First-principles data

| formula | symmetry | case | theory | remark | result |
|---|---|---|---|---|---|
| beta-silicon carbide | - | Ag incorporated on the C sublattice, net charge +3 per defect, number density 1 x 10^20/cm^3, scattering by free charge carriers excluded | r2SCAN + T-matrix and Boltzmann transport | this method missed its lab check on dopants that give free carriers; the defect's scattering is probably a little low | phonon thermal conductivity at 300 K with defect-induced force-constant changes but no mass difference 247 W m-1 K-1 |
| β-gallium oxide | - | As incorporated on the O sublattice, 3-fold O site (bonded to 2 tetrahedral Ga), q = -1, off-site As, without phonon–carrier scattering, defect density 1e20 cm⁻³, orientational average | HSE06 (partly with r2SCAN force constants) + T-matrix and Boltzmann transport | the same calculation in r2SCAN missed its lab check on dopants that give free carriers; the defect's scattering is probably a little low | lattice thermal conductivity at 300 K with a boundary scattering length of 20 nm 4.59 W m-1 K-1; lattice thermal conductivity at 300 K with a boundary scattering length of 100 nm 6.81 W m-1 K-1; lattice thermal conductivity at 300 K with a boundary scattering length of 1000 nm 10.0 W m-1 K-1 |
| wurtzite aluminum nitride | - | Mn incorporated on the Al sublattice, orientation-averaged, defect charge -1, spin moment 5 μB, concentration 1·10²⁰ cm⁻³, neglecting scattering by free electrons and holes | r2SCAN + T-matrix and Boltzmann transport | this method missed its lab check on dopants that give free carriers; the defect's scattering is probably a little low; leaves out scattering by the defect's spin or reorientation | phonon thermal conductivity at 300 K with defect-induced force-constant changes but no mass difference 223 W m-1 K-1 |
| aluminum antimonide | F-43m, #216 | Ge incorporated on the Sb sublattice, net charge -1 per defect, number density 1 x 10^20/cm^3, scattering by free charge carriers excluded | r2SCAN + T-matrix and Boltzmann transport | this method missed its lab check on dopants that give free carriers; the defect's scattering is probably a little low | phonon thermal conductivity at 300 K with defect-induced force-constant changes but no mass difference 55.5 W m-1 K-1 |
| zinc-blende gallium antimonide | F-43m, #216 | Zn incorporated on the Ga sublattice, net charge -1 per defect, number density 1 x 10^20/cm^3, scattering by free charge carriers excluded | PBEsol (partly with r2SCAN force constants) + T-matrix and Boltzmann transport | the same calculation in r2SCAN missed its lab check on dopants that give free carriers; the host's gap nearly or wholly closes in this functional | lattice thermal conductivity κL at 300 K in the mass-only approximation for defect scattering 29.9 W m-1 K-1 |
| B1 magnesium oxide | - | Ti incorporated on the Mg sublattice, defect charge +2, carrier-phonon scattering not included | PBEsol (partly with r2SCAN force constants) + T-matrix and Boltzmann transport | the same calculation in r2SCAN missed its lab check on dopants that give free carriers; the defect's scattering is probably a little low | 300 K lattice thermal conductivity at a defect density of 1E17 cm-3 54.2 W m-1 K-1; phonon heat conductivity for 1 × 10¹⁸ defects per cubic centimetre at 300 K 54.1 W m-1 K-1; lattice thermal conductivity κl (300 K, 1e19 defects/cm³) 52.7 W m-1 K-1; κph (T = 300 K, N_def = 1 × 10²⁰ cm⁻³) 43.4 W m-1 K-1; κL at 300 K with 1 × 10²¹ defects/cm³ 24.9 W m-1 K-1 |
| diamond cubic silicon | - | substitutional Ta dopant, off-centre Ta configuration with q = +1, phonon–electron scattering omitted | r2SCAN + T-matrix and Boltzmann transport | this method missed its lab check on dopants that give free carriers; rough, as it's largely extrapolated to long waves | κL at 300 K with 1 × 10²¹ defects/cm³ 13.6 W m-1 K-1 |
| B4 zinc oxide | - | C incorporated on the O sublattice, 1×10^20 uncharged defects per cm³, each with 2 unpaired electrons | r2SCAN + T-matrix and Boltzmann transport | this method missed its lab check; leaves out scattering by the defect's spin or reorientation; the change in the bonds probably reaches beyond the atoms calculated | κL (⊥ c, 300 K) 34.4 W m-1 K-1; κph(300 K) along c 39.1 W m-1 K-1 |
| indium gallium zinc oxide | R3m, #160 | Sc incorporated on the Ga sublattice, ordered structure, neutral defect, directionally averaged | PBEsol (partly with r2SCAN force constants) + T-matrix and Boltzmann transport | the same calculation in r2SCAN missed its lab check; the real, disordered material conducts heat much less well | 300 K lattice thermal conductivity at a defect density of 1E17 cm-3 23.2 W m-1 K-1; phonon heat conductivity for 1 × 10¹⁸ defects per cubic centimetre at 300 K 23.2 W m-1 K-1; lattice thermal conductivity κl (300 K, 1e19 defects/cm³) 23.2 W m-1 K-1; κph (T = 300 K, N_def = 1 × 10²⁰ cm⁻³) 22.7 W m-1 K-1; κL at 300 K with 1 × 10²¹ defects/cm³ 19.8 W m-1 K-1 |
| alpha-Al2O3 | R-3c | Cr on Al's site, neutral, 3 unpaired electrons, averaged over directions | PBEsol (partly with r2SCAN force constants) + T-matrix and Boltzmann transport | the same calculation in r2SCAN missed its lab check; leaves out scattering by the defect's spin or reorientation | 300 K lattice thermal conductivity at a defect density of 1E17 cm-3 36.5 W m-1 K-1; phonon heat conductivity for 1 × 10¹⁸ defects per cubic centimetre at 300 K 36.4 W m-1 K-1; lattice thermal conductivity κl (300 K, 1e19 defects/cm³) 36.2 W m-1 K-1; κph (T = 300 K, N_def = 1 × 10²⁰ cm⁻³) 34.4 W m-1 K-1; κL at 300 K with 1 × 10²¹ defects/cm³ 25.6 W m-1 K-1 |
| rutile tin dioxide | - | Nb incorporated on the Sn sublattice, direction-averaged, q = +1, n_def = 1e20 cm⁻³, carrier-phonon scattering not included | HSE06 (partly with r2SCAN force constants) + T-matrix and Boltzmann transport | the same calculation in r2SCAN missed its lab check on dopants that give free carriers; the defect's scattering is probably a little low; the change in the bonds probably reaches beyond the atoms calculated | lattice thermal conductivity at 300 K with a boundary scattering length of 20 nm 11.2 W m-1 K-1; lattice thermal conductivity at 300 K with a boundary scattering length of 100 nm 20.8 W m-1 K-1; lattice thermal conductivity at 300 K with a boundary scattering length of 1000 nm 32.6 W m-1 K-1 |
| wurtzite gallium nitride | P63mc, #186 | H incorporated on the N sublattice, q = 0, H displaced into an interstitial–vacancy-like geometry, n_def = 1 × 10²⁰ cm⁻³, isotropic average | r2SCAN + T-matrix and Boltzmann transport | this method missed its lab check | lattice thermal conductivity κL at 300 K in the mass-only approximation for defect scattering 236 W m-1 K-1; phonon thermal conductivity at 300 K with defect-induced force-constant changes but no mass difference 75.4 W m-1 K-1 |
| monoclinic hafnium oxide | P21/c, #14 | Ni in an interstitial position, q = +2, without phonon-carrier scattering, orientational average | HSE06 (partly with r2SCAN force constants) + T-matrix and Boltzmann transport | the same calculation in r2SCAN missed its lab check on dopants that give free carriers; the defect's scattering is probably a little low; the host's anharmonic force constants fit less well than usual | 300 K lattice thermal conductivity at a defect density of 1E17 cm-3 13.1 W m-1 K-1; phonon heat conductivity for 1 × 10¹⁸ defects per cubic centimetre at 300 K 13.0 W m-1 K-1; lattice thermal conductivity κl (300 K, 1e19 defects/cm³) 12.8 W m-1 K-1; κph (T = 300 K, N_def = 1 × 10²⁰ cm⁻³) 11.3 W m-1 K-1; κL at 300 K with 1 × 10²¹ defects/cm³ 6.66 W m-1 K-1 |
| cubic BAs | F-43m | Be on B's site, charge -1, no free-carrier scattering, 1e20 defects/cm³ | HSE06 (partly with r2SCAN force constants) + T-matrix and Boltzmann transport | the same calculation in r2SCAN missed its lab check on dopants that give free carriers | lattice thermal conductivity κL at 300 K in the mass-only approximation for defect scattering 1610 W m-1 K-1; phonon thermal conductivity at 300 K with defect-induced force-constant changes but no mass difference 313 W m-1 K-1 |
| zinc-blende boron phosphide | F-43m, #216 | Hf incorporated on the B sublattice, charge state +1, off-center Hf, free-carrier scattering neglected, defect concentration 1×10²⁰ cm⁻³ | HSE06 (partly with r2SCAN force constants) + T-matrix and Boltzmann transport | the same calculation in r2SCAN missed its lab check on dopants that give free carriers; from a small supercell, whose images affect the defect strongly | lattice thermal conductivity κL at 300 K in the mass-only approximation for defect scattering 133 W m-1 K-1; phonon thermal conductivity at 300 K with defect-induced force-constant changes but no mass difference 194 W m-1 K-1 |
| zinc-blende aluminum phosphide | F-43m, #216 | Co incorporated on the Al sublattice, defect density 1e20 cm-3, -1 charge state, 3 unpaired spins, electron-phonon scattering not included | r2SCAN + T-matrix and Boltzmann transport | this method missed its lab check on dopants that give free carriers; the defect's scattering is probably a little low; leaves out scattering by the defect's spin or reorientation | lattice thermal conductivity at 300 K with a boundary scattering length of 20 nm 11.9 W m-1 K-1; lattice thermal conductivity at 300 K with a boundary scattering length of 100 nm 25.6 W m-1 K-1; lattice thermal conductivity at 300 K with a boundary scattering length of 1000 nm 46.0 W m-1 K-1 |
| zinc-blende GeSi | - | Zn in an interstitial position, ordered model, charge q = 0, n_def = 1×10²⁰ cm⁻³ | HSE06 (partly with r2SCAN force constants) + T-matrix and Boltzmann transport | the same calculation in r2SCAN missed its lab check; from a small supercell, whose images affect the defect strongly; the real, disordered material conducts heat much less well | LTC at 300 K with the defect modelled as massless and altering only the interatomic force constants 79.0 W m-1 K-1 |
| zinc-blende gallium arsenide | - | Sn incorporated on the As sublattice, net charge -1 per defect, number density 1 x 10^20/cm^3, scattering by free charge carriers excluded | HSE06 (partly with r2SCAN force constants) + T-matrix and Boltzmann transport | the same calculation in r2SCAN missed its lab check on dopants that give free carriers; the defect's scattering is probably a little low | phonon thermal conductivity at 300 K with defect-induced force-constant changes but no mass difference 38.1 W m-1 K-1 |
| BN | F-43m | Ni on B's site, neutral, 3 unpaired electrons | r2SCAN + T-matrix and Boltzmann transport | this method missed its lab check; leaves out scattering by the defect's spin or reorientation | 300 K lattice thermal conductivity at a defect density of 1E17 cm-3 811 W m-1 K-1; phonon heat conductivity for 1 × 10¹⁸ defects per cubic centimetre at 300 K 784 W m-1 K-1; lattice thermal conductivity κl (300 K, 1e19 defects/cm³) 660 W m-1 K-1; κph (T = 300 K, N_def = 1 × 10²⁰ cm⁻³) 362 W m-1 K-1; κL at 300 K with 1 × 10²¹ defects/cm³ 118 W m-1 K-1 |
| c-indium oxide | - | Ta incorporated on the In sublattice, In site with C2 symmetry, charge state +2, free-carrier scattering neglected | r2SCAN + T-matrix and Boltzmann transport | this method missed its lab check on dopants that give free carriers; the defect's scattering is probably a little low | 300 K lattice thermal conductivity at a defect density of 1E17 cm-3 13.4 W m-1 K-1; phonon heat conductivity for 1 × 10¹⁸ defects per cubic centimetre at 300 K 13.4 W m-1 K-1; lattice thermal conductivity κl (300 K, 1e19 defects/cm³) 13.3 W m-1 K-1; κph (T = 300 K, N_def = 1 × 10²⁰ cm⁻³) 12.1 W m-1 K-1; κL at 300 K with 1 × 10²¹ defects/cm³ 8.25 W m-1 K-1 |
| wurtzite indium nitride | - | Sn incorporated on the In sublattice, direction-averaged, q = +1, n_def = 1e20 cm⁻³, carrier-phonon scattering not included | PBEsol (partly with r2SCAN force constants) + T-matrix and Boltzmann transport | the same calculation in r2SCAN missed its lab check on dopants that give free carriers; the defect's scattering is probably a little low; the host's gap nearly or wholly closes in this functional | lattice thermal conductivity at 300 K with a boundary scattering length of 20 nm 11.4 W m-1 K-1; lattice thermal conductivity at 300 K with a boundary scattering length of 100 nm 30.1 W m-1 K-1; lattice thermal conductivity at 300 K with a boundary scattering length of 1000 nm 63.8 W m-1 K-1 |
| cubic indium arsenide | F-43m, #216 | C incorporated on the In sublattice, net charge +1 per defect, number density 1 x 10^20/cm^3, scattering by free charge carriers excluded | PBEsol (partly with r2SCAN force constants) + T-matrix and Boltzmann transport | the same calculation in r2SCAN missed its lab check on dopants that give free carriers; the defect's scattering is probably a little low; from a small supercell, whose images affect the defect strongly; the host's gap nearly or wholly closes in this functional | lattice thermal conductivity at 300 K with a boundary scattering length of 20 nm 2.38 W m-1 K-1; lattice thermal conductivity at 300 K with a boundary scattering length of 100 nm 4.45 W m-1 K-1; lattice thermal conductivity at 300 K with a boundary scattering length of 1000 nm 8.26 W m-1 K-1 |